Simulation summary

According to DFT-LDA, rhombohedral Pb4Sb2S5Te2 (space group R-3m) has a theoretical band gap of 0.2 eV.

In experiments on CdTe (F-43m), the Poisson's ratio is 0.41 (zincblende), the longitudinal speed of sound is 3.08 km/s, the transverse speed of sound is 1.7 km/s (zincblende, 300 K) and the Debye temperature is 162.7 K (single crystal, from elastic constants). At the LDA+U level, zinc-blende CdTe (space group F-43m) shows a Hill-averaged Poisson ratio of 0.353, a polycrystalline longitudinal elastic wave velocity v_l of 3.315 km/s, an aggregate shear-wave velocity V_S of 1.580 km/s and a Θ_D (elastic) of 164.7 K.

According to PBE+D3(BJ), SbTe (space group P-3m1) has a modulus of rigidity (Hill average) of 28.86 GPa, a VRH Young's modulus of 71.12 GPa, an elastic stiffness coefficient c11 of 86.74 GPa, an elastic stiffness coefficient c12 of 21.05 GPa, an elastic stiffness coefficient c13 of 31.40 GPa and an elastic stiffness coefficient c33 of 59.74 GPa.

At the DFT-LDA level, a sheet of LuTe3 (remark: doubtful) shows an electronic density of states near the Fermi level (within about 0.2 eV) of 0.251 states/eV per atom.